Formula, Symmetry, System, Functional, Remark, Result
Ag-Cu compound Ag2Cu3, "I4/mmm, no. 139", -, HSE06, doubtful: it includes the strain energy of another functional's geometry, E_form 0.06 eV/atom
potassium rhodium telluride (KRhTe2), "P-3m1, no. 164", "Ir(Rh) defect, 1 in 9", optB86b-vdW, doubtful: it includes the strain energy of another functional's geometry, substitution energy E_sub 0.40 eV
tantalum molybdenum oxide (TaMoO4), "Cmmm, no. 65", "(100) slab, 10.4 Å film", r2SCAN, -, E_vac − EF 4.17 eV
vanadium niobium tantalum oxide (VNb2TaO8), "Imm2, no. 44", "(010) slab, 6.8 Å film", HSE06, not the ground state, ionization potential (IP) 4.46 eV
Ru8Si3Ge9, "P1, no. 1", -, PBEsol, "doubtful: the cells may differ in a second way, such as a distortion that only some of them made, so their differences needn't come from the stated change", electron effective mass 1.67 mₑ
Pd-Zn compound Pd5Zn6, "C2/m, no. 12", "(010) slab, 12.8 Å film", PET-OMat-S (machine-learned potential), -, surface formation energy 0.90 J m⁻²
Sc2Ni2BiSb, R3m, "neutral Sb-on-Sc antisite (10-fold site), 24-atom cell, from the pure elements", PET-OMat-S (machine-learned potential), -, E_f 2.95 eV
scandium manganese germanide (ScMnGe), "I4/mmm, no. 139", -, PBEsol, -, lowest zone-center optical phonon frequency (negative if imaginary) 136.1 cm^-1
La-Y-Au compound LaYAu4, "P4/mmm, no. 123", "(101) slab, 10.4 Å film", r2SCAN, -, electronic density of states near the Fermi level (within about 0.2 eV) 0.491 states/eV per atom
delta-AuSn, -, "Re dopant on a Sn site, 1 out of 16", PBEsol, doubtful, total magnetic moment per cell 1.929 Bohr magnetons
AuAgIn2Te4, Fmm2, -, PBEsol, -, mean atomic volume 32.8 A^3/atom
Sr2Rh3Sn, R-3m, "Ca substituting for Sr, 1 in 8", r2SCAN, -, electronic density of states near the Fermi level (within about 0.4 eV) 0.581 states/eV per atom
barium lead iodide (BaPbI), "R-3m, no. 166", "2D form, 1 layer", MVS, -, E_vac − EF 4.81 eV
lanthanum ruthenium telluride (La5RuTe4), "I4/m, no. 87", "(001) slab, 9.6 Å film", r2SCAN+SOC, -, theoretical energy gap 0.00 eV
Hf3Rh2Al3, P-62m, "Ge substituting for Al, 1 in 9", TM, -, electronic density of states near the Fermi level (within about 0.4 eV) 0.467 states/eV per atom
scheelite-type LiBiF4, -, "(101) slab, 14.3 Å film", HSE03, -, theoretical energy gap 6.09 eV
RbNaTeBr6, "P312, no. 149", "O(i)[0] defect, 27-atom cell, from the pure elements", r2SCAN, -, E_f 0.16 eV
RbScTe2, R3m, "Se substituting for Te (site 2 of 2), 1 in 14", HSE06, doubtful: it includes the strain energy of another functional's geometry, substitution energy E_sub -0.57 eV
NaSO2Br, "P21/m, no. 11", "(010) slab, 8.2 Å film", HSE06, -, theoretical lowest direct bandgap 2.389 eV
AgGaS2, Pna21, "(010) surface, 11.9 Å film", r2SCAN, -, surface formation energy 0.42 J m⁻²
Zr-V-Ir compound Zr2V3Ir, "R-3m, no. 166", "Pt(Ir) defect, 12.5% Pt", r2SCAN, "doubtful: the average over energy may be far from the value at the Fermi level itself, and can even change the other way", electronic density of states near the Fermi level (within about 0.4 eV) 0.773 states/eV per atom
Cu-Zn-Ga compound CuZn3Ga, "Cmcm, no. 63", "(010) slab, 11.5 Å film", r2SCAN, -, surface formation energy 1.02 J m⁻²
W-Co-Pt compound WCoPt, "Imm2, no. 44", "(110) slab, 10.9 Å film", mBEEF, doubtful: it includes the strain energy of another functional's geometry, surface formation energy 2.42 J m⁻²
Na2AgAuPb2Se4, P-1, -, r2SCAN, -, hole effective mass mh* harmonically averaged over directions 0.528 mₑ; ΔE_mix vs. P2/c NaAuPbSe2 and P2/c NaAgPbSe2 -2.706 meV per atom
TaNb2C2, R-3m, "(11-20) surface, 9.4 Å film", vdW-DF3-opt1, -, E_vac − EF 3.75 eV
titanium gallium carbide (Ti6GaC), "R-3, no. 148", "N(C) defect, 1 in 4", r2SCAN+SOC, -, electronic density of states near the Fermi level (within about 0.4 eV) 0.906 states/eV per atom
Ru-Rh-Pt compound RuRh2Pt, "I4/mmm, no. 139", "Zn(Pt) defect, 20% Zn", LDA, -, electronic density of states near the Fermi level (within about 0.4 eV) 1.103 states/eV per atom
Ta3W2Fe, P4/mmm, "neutral Fe-on-Ta antisite (8-fold site), 24-atom cell", vdW-DF-cx, -, electronic density of states near the Fermi level (within about 0.4 eV) 0.743 states/eV per atom; spin polarization P close to the Fermi level 23.80 %; total magnetic moment per cell 3.615 Bohr magnetons; largest single-site spin moment (m_max) 1.566 Bohr magnetons
Bi3TeS2, "P-3m1, no. 164", "C(S) defect (6-fold site), 1 in 12", rVV10, doubtful, substitution energy E_sub 4.88 eV
Ca-La-Zn compound CaLaZn, "I4mm, no. 107", "(110) slab, 7.6 Å film", SG4, -, electronic density of states near the Fermi level (within about 0.2 eV) 1.186 states/eV per atom
In5Al3As8, P222, "neutral Al-on-In antisite (site 3 of 4), 32-atom cell", HSE06, -, theoretical largest gap near EF 1.274 eV; theoretical gap between the highest occupied and lowest unoccupied levels 1.274 eV
Co2As (dicobalt arsenide), "P-62m, no. 189", -, PBEsol, -, electronic density of states near the Fermi level (within about 0.4 eV) 1.079 states/eV per atom; spin polarization P close to the Fermi level -56.46 %; largest single-site spin moment (m_max) 0.843 Bohr magnetons